DFT results

| formula | symmetry | case | method | remark | result | observed |
|---|---|---|---|---|---|---|
| scheelite SrWO4 | I41/a | (001) surface | HSE06, as a correction to r2SCAN+rVV10 | - | HSE06 ionisation potential (IP) 8.34 eV; HSE06 electron affinity of the most stable surface 2.28 eV | - |
| Cr1 F1 O4 Y1 | #12 | - | HSE06 | - | calculated bandgap energy 3.78 eV | - |
| TcAl4 | Cm | (021) surface | r²SCAN | - | surface energy 1.52 J m⁻² | - |
| Be8 Cd15 Nb1 O24 | #1 | (-111) surface | r²SCAN | - | surface energy 0.75 J m⁻² | - |
| Ca7Zr8Sb(BO3)16 | P-1 | - | PBE0 | - | average volume per atom 11.5 A^3/atom | - |
| Ni15O16 | R-3m | neutral O vacancy, O-rich | r²SCAN | - | formation enthalpy 2.86 eV | - |
| Be1 Hg2 Te3 | #36 | - | G0W0@r2SCAN | - | calculated Eg (G0W0) 1.35 eV | - |
| Sr6Ga5N | R-3c | (10-14) surface | r²SCAN | on (10−14), next to Sr | dissociation barrier of adsorbed NH3 (r2SCAN) 0.55 eV; r²SCAN transition state energy for dissociative chemisorption of NH3 -0.197 eV | - |
| Cu2HgSnTe3S | Cm | (10-1) surface | r2SCAN+rVV10 | - | surface energy 0.47 J m⁻² | - |
| O8 Ru1 Ti3 | #71 | - | r²SCAN | - | density 4.91 g/cm³; energy above the lowest-energy combination of other phases 46 meV atom⁻¹; cohesive energy (E_coh) 6.34 eV/atom; total density of states (TDOS) at EF 0.05 per eV per atom | - |
| Hg1 O4 Zn3 | #31 | point defect N_O | the study of a defect (r2SCAN, against HSE06's band edges) | - | defect formation energy (DFE) with EF at the center of the band gap, under defect-favoring growth conditions 4.53 eV; defect formation energy at mid-gap on the lowest-energy site under the most favorable growth conditions 4.50 eV | - |
| alpha-FeF3 | - | - | r2SCAN+U | - | density 3.66 g/cm³; energy above the lowest-energy combination of other phases -275 meV atom⁻¹ | density = 3.52 g/cm³ (293 K) |
| Be7 Cd8 Ge16 P32 Sn1 | #82 | (101) surface | r²SCAN | - | surface energy 0.67 J m⁻² | - |
| As16 Hg1 Mg15 P16 Sn16 | #5 | - | HSEsol | - | magnetic moment 0.00 μB per atom | - |
| Al1 Sb3 Si1 Zn1 | #8 | - | HSE06 | - | calculated smallest direct band-gap energy Eg,dir 0.71 eV; bandgap calculated with spin–orbit coupling (SOC) 0.29 eV | - |
| greenockite (CdS) | - | - | r²SCAN | - | G-modulus 17 GPa; elastic modulus 47 GPa | shear modulus = 15 GPa (hexagonal, polycrystal, 293 K), Young's modulus = 45 GPa |